amorphous In-Ga-Zn oxide (In:Ga:Zn = 5:1:3), O atom (of a hydroxyl; neighbours Zn at 1.98 Å (which has 4 O), In at 2.23 Å (6 O); H at 0.980 Å; 0.98 Å from the defect) at interstitial H (charge -1; as a hydroxyl; nearest metals Zn at 2.4 Å, Zn at 2.5 Å, In at 2.7 Å, In at 3.0 Å and Zn at 3.1 Å) / r²SCAN (remark: such values missed their lab check; a learned potential made the glass; it may ionize in a larger cell; metals trap two of the electrons, and in HSE06 such forms are almost never as stable as charge +1) / ¹⁷O QCC (C_Q): -5.90 MHz / asymmetry η_Q of the quadrupole coupling tensor: 0.25
a-InGaZnO (In:Ga:Zn = 2:2:1), In atom (bonded to 5 O; 3.69 Å from the defect) at interstitial H (charge +1; as a hydroxyl; nearest metals In at 2.7 Å, Zn at 2.9 Å, In at 3.0 Å, Zn at 3.0 Å and In at 3.0 Å) / r²SCAN (remark: such values missed their lab check, which had only other elements; a learned potential made the glass; includes a lasting rearrangement of the glass) / ¹¹⁵In quadrupole coupling C_Q (eQV_zz/h): -115 MHz / asymmetry η_Q of the quadrupole coupling tensor: 0.05
the reaction HCOOH* → COOH* + H* on Mo(110) precovered with 4.5 N(CH3)2 per nm², 1.12 nm² cell / optB88-vdW//rev-vdW-DF2 (remark: the same calculation in rev-vdW-DF2 missed its lab check on clean surfaces' barriers; the layer rearranges into a higher form than its reference, and a lower one may exist; any barrier to entering the layer is left out) / E_a,app (from the gas-phase reactant): -0.72 eV
zircon-type ZrSiO4, P-vacancy pair (P_Si–V_Si), charge 0, Cs symmetry, local vibrational mode: the highest of 2, mainly a stretch of O-O / HSE06 at r2SCAN's lattice (remark: its lab check passed, but had no case like this) / harmonic wavenumber: 1331 1/cm